Calculated properties

Zr substituting for V in VIr3 in Pm-3m (25% Zr) was studied in PBEsol+DMFT, where its largest long-lived d-shell local moment in the paramagnetic state equals 0.093 Bohr magnetons and its maximum short-time (τ = 0) d-shell moment equals 1.818 Bohr magnetons.

The (11-20) facet of NO2Ti6 in #162 (thickness t = 5.1 Å) was studied in MGGAC, where its density of electronic states g(E) within roughly 0.2 eV on either side of the Fermi level equals 1.195 states/eV per atom.

A neutral C vacancy (V_C) (site 1 of 3) in C5Hf4Ta in #166 (calculated in a cell of 30 atoms) was studied in optB88-vdW, where its density of electronic states g(E) within roughly 0.4 eV on either side of the Fermi level equals 0.226 states/eV per atom.

Within TM, S replacing F (S_F) (4-fold site) in F6KMnRb2 in #87 (1 out of 18) is found to have a total magnetic moment per cell of 11 Bohr magnetons and a maximum atom-resolved spin moment of 3.640 Bohr magnetons.